DFT results

## UHg2KCl6 in Fm-3m
r²SCAN+U results
effective density of states in the valence band at room temperature: 9.3e+20 cm^-3
splitting between the top valence band and the next same-spin band: 0.00 eV
energy separation between the spin-up and spin-down valence-band maxima: 0.01 eV

## UMnMgO6 in P4_2nm
r²SCAN+U results
effective density of states in the valence band at room temperature: 1.1e+20 cm^-3
splitting between the top valence band and the next same-spin band: 0.20 eV
energy separation between the spin-up and spin-down valence-band maxima: 0.05 eV

## Co2Fe3TiP6O24 in R3
r²SCAN+U results
effective density of states in the valence band at room temperature: 4.4e+20 cm^-3
splitting between the top valence band and the next same-spin band: 0.01 eV
energy separation between the spin-up and spin-down valence-band maxima: 0.08 eV

## ZnBiAg2F8 in P2/m
DFT (r2SCAN) results
effective density of states in the valence band at room temperature: 3e+20 cm^-3
splitting between the top valence band and the next same-spin band: 0.36 eV
energy separation between the spin-up and spin-down valence-band maxima: 0.43 eV

## RbGdS2O8 in P2/c
DFT (r2SCAN) results
effective density of states in the valence band at room temperature: 1.1e+21 cm^-3
splitting between the top valence band and the next same-spin band: 0.00 eV
energy separation between the spin-up and spin-down valence-band maxima: 0.03 eV

## V2ZnCuO7 in C2
DFT (r2SCAN) results
effective density of states in the valence band at room temperature: 6.2e+20 cm^-3
splitting between the top valence band and the next same-spin band: 0.01 eV
energy separation between the spin-up and spin-down valence-band maxima: 0.09 eV

## Gd2GeWO8 in I-4
DFT (r2SCAN) results
effective density of states in the valence band at room temperature: 1.1e+21 cm^-3
splitting between the top valence band and the next same-spin band: 0.00 eV
energy separation between the spin-up and spin-down valence-band maxima: 0.01 eV

## C22H38F6MnN8O4P in P-1
r²SCAN+rVV10 results
effective density of states in the valence band at room temperature: 6.9e+20 cm^-3
splitting between the top valence band and the next same-spin band: 0.31 eV
energy separation between the spin-up and spin-down valence-band maxima: 0.33 eV